First-principles data

Compound	Space group	Case	Method	Remark	Top optical phonon [cm⁻¹]
W5Ag	Cmmm, No. 65	+2% (001) biaxial strain, out-of-plane dimension fixed	EAM (force field)	without LO-TO splitting	215
Al5N4P	Imm2, No. 44	-	DFT-r2SCAN	without LO-TO splitting	781
CaLaPd6Au4	Immm	-	DFT-r2SCAN	without LO-TO splitting	241
CaAuGa6	P4/mmm, No. 123	-	DFT-PBEsol	without LO-TO splitting	248
CuScS2	I-42d, No. 122	keeping the CuInS2 lattice	PET-OMAD-S+D3(BJ) (machine-learned potential)	without LO-TO splitting	360
RbPtO6Br	P312, No. 149	-	DFT-r2SCAN	without LO-TO splitting	684
Ga3Al2As2Sb3	R3m, No. 160	-	DFT-PBEsol	without LO-TO splitting	348
In4Al2NSbAs4	Pm, No. 6	-	DFT-r2SCAN	without LO-TO splitting	493
AuZn3	Pm-3m, No. 221	-	DFT-PBEsol	without LO-TO splitting	180
In3BN3P	P3m1, No. 156	(11-20) biaxial strain, ε = +2%	MACE-MPA-0 (machine-learned potential)	without LO-TO splitting	734
TiCo2Pt	P4/mmm, No. 123	-	DFT-r2SCAN	doubtful; without LO-TO splitting	260
CaYIr4	F-43m	+1% biaxial strain in the (001) plane	DFT-HSE06	without LO-TO splitting	232
BaIrPdO6	P312, No. 149	(0001) biaxial strain, ε = -0.8%	DFT-r2SCAN	without LO-TO splitting	697
Cd2Mg2SSe3	P3m1, No. 156	-	HSE12	without LO-TO splitting	358
Ag3Tl2BiO6	C2/m	+0.8% biaxial strain in the (100) plane	PET-OMAD-S (machine-learned potential)	without LO-TO splitting	530
Mg2AgZn2Hg	C2/m, No. 12	(001) biaxial strain, ε = +0.75%	DFT-PBEsol	without LO-TO splitting	250